HfSn₃S₈ (R-3m, rhombohedral) / PBEsol / directionally averaged hole effective mass (harmonic mean) 0.864 m₀
LuRbTe₂ (I4/mcm, tetragonal) / vdW-DF-C09 / directionally averaged hole effective mass (harmonic mean) 0.968 m₀
Sc3InN4 (Cmmm), -1% uniaxial strain along [001] / PBE / directionally averaged hole effective mass (harmonic mean) 0.383 m₀ / strain-induced change in total energy 1.362 meV atom⁻¹ / uniaxial stress σ (positive in tension) -3.568 GPa
WMoSe3Te (P3m1) / PBE+D3(BJ) / directionally averaged hole effective mass (harmonic mean) 1.078 m₀
In₂Ga₃AlP₆ (Cm, monoclinic) / SCAN / directionally averaged hole effective mass (harmonic mean) 0.287 m₀
cubic CsSnBr₃, +0.8% biaxial strain in the (001) plane / PBEsol / directionally averaged hole effective mass (harmonic mean) 0.035 m₀ / mean in-plane normal stress in the tension-positive convention 0.444 GPa
Sc₃Al₂GaN₆ (Pmm2, orthorhombic) / PBEsol / directionally averaged hole effective mass (harmonic mean) 0.447 m₀
BaPbTi₂O₆ (Pmm2, orthorhombic), -2% uniaxial strain along [001] / r²SCAN (remark: doubtful) / directionally averaged hole effective mass (harmonic mean) 0.982 m₀
Cd₅ZnS₆ (Cm, monoclinic) / PBE / directionally averaged hole effective mass (harmonic mean) 0.304 m₀
InAlCO (P63mc) / PBE / directionally averaged hole effective mass (harmonic mean) 0.471 m₀
Ga₂NCl, atomically thin sheet / PBE / directionally averaged hole effective mass (harmonic mean) 0.468 m₀
Li4SiGeO6 (Cm), +2.4% uniaxial strain along [001], other dimensions held / vdW-DF2 / directionally averaged hole effective mass (harmonic mean) 3.211 m₀ / strain-induced change in total energy 2.505 meV atom⁻¹ / uniaxial stress σ (positive in tension) 3.037 GPa
ScInO3 (R32) / mBJ / directionally averaged hole effective mass (harmonic mean) 1.633 m₀
Sr₂PbZrO₆ (Fm-3m, cubic), at 2.5 GPa / r²SCAN (remark: doubtful) / directionally averaged hole effective mass (harmonic mean) 1.278 m₀
NaLiH₂ (P4/mmm, tetragonal), +2% biaxial strain in the (001) plane, other dimensions held / PBE / directionally averaged hole effective mass (harmonic mean) 0.718 m₀ / strain-induced change in total energy 1.879 meV atom⁻¹ / mean in-plane normal stress in the tension-positive convention 1.248 GPa
CdZnW₂O₈ (P2, monoclinic) / mBJ (remark: doubtful) / directionally averaged hole effective mass (harmonic mean) 1.264 m₀
Pb₃CdSSe₃ (R3m, rhombohedral), +2% biaxial strain in the (0001) plane / PBEsol / directionally averaged hole effective mass (harmonic mean) 0.190 m₀ / strain-induced change in total energy 4.917 meV atom⁻¹ / mean in-plane normal stress in the tension-positive convention 1.527 GPa
Bi₂S₃ (R-3m, rhombohedral) / PBE+D3(BJ) / directionally averaged hole effective mass (harmonic mean) 0.339 m₀
BaSrZr₂O₆ (P4/mmm, tetragonal), at 3 GPa / LDA (remark: doubtful) / directionally averaged hole effective mass (harmonic mean) 1.166 m₀
Al₂TeSe (R3m, rhombohedral) / r2SCAN+D3(BJ) / directionally averaged hole effective mass (harmonic mean) 0.441 m₀ / polycrystalline shear modulus in the Voigt-Reuss-Hill approximation 17.00 GPa / Young's modulus E in the Hill approximation 42.15 GPa / second-order elastic constant C11 87.36 GPa / second-order elastic constant C12 22.45 GPa
SnSSe, atomically thin sheet, +0.8% biaxial strain in its plane / r2SCAN+rVV10 / directionally averaged hole effective mass (harmonic mean) 0.391 m₀
SnSi₇C₈ (Cm, monoclinic) / GFN1-xTB (tight binding) / directionally averaged hole effective mass (harmonic mean) 1.154 m₀
GeSb₂STe₃, atomically thin sheet, -3% uniaxial strain in its plane, at right angles to a shortest lattice vector / r²SCAN (remark: doubtful: the k-points may have missed a band edge, or a crossing of bands) / directionally averaged hole effective mass (harmonic mean) 0.214 m₀
LuBiAl₂O₆ (P4/mmm, tetragonal) / revPBE (remark: doubtful) / directionally averaged hole effective mass (harmonic mean) 1.108 m₀